cadmium carbodiimide (R-3m, rhombohedral), (11-20) surface, t_film = 15.9 Å by r2SCAN+D3(BJ) → electron affinity χ 2.50 eV
copper germanium selenide (Cmc21, orthorhombic), (1 0 0) surface, t_film = 11.7 Å by GGA-PBEsol → electron affinity χ 4.34 eV
AlZnPS (R3m, rhombohedral), (11-20) surface, t_film = 13.4 Å by r²SCAN → electron affinity χ 3.89 eV
ordered Sc0.6Ga0.2Al0.2N (Imm2, orthorhombic), (0 1 0) surface, t_film = 8.8 Å by GGA-PBEsol → electron affinity χ 3.30 eV
ilmenite-type sodium manganese trichloride, (0001) surface, t_film = 12.3 Å by r2SCAN+rVV10 → electron affinity χ 3.74 eV
Al2Mg2Se5 (P-3m1, trigonal), isolated sheet, 1-layer slab by r²SCAN → electron affinity χ 3.11 eV
chlorothiodithiazyl chloride (P21, monoclinic), isolated sheet, 2-layer stack by r2SCAN+D4 (remark: doubtful) → electron affinity χ 4.59 eV
hafnium(IV) sulfide (Fd-3m, cubic), (0 0 1) surface, t_film = 10.2 Å by r²SCAN → electron affinity χ 5.00 eV
AlBiTe3 (P21/m, monoclinic), (0 1 0) surface, t_film = 8.3 Å by MS0 → electron affinity χ 4.17 eV
strontium zincate (P3121, trigonal), (10-10) surface, t_film = 16.3 Å by GGA-PBEsol → electron affinity χ 2.28 eV
vanadium(IV) oxybromide (Immm, orthorhombic), isolated sheet, 3-layer stack by r2SCAN+D3(BJ) → electron affinity χ 6.43 eV
ordered Cd0.5Zn0.5S0.75Se0.25 (R3m, rhombohedral), (11-20) surface, t_film = 10.0 Å by HISS → electron affinity χ 3.70 eV